Computed values

V18CuNi2P3 in P3 / SevenNet-l3i5 (machine-learned potential) (remark: doubtful: it includes the strain energy of another functional's geometry) / ΔE_mix vs. P3 V6NiP and P3 V6CuP: 0.232 meV atom⁻¹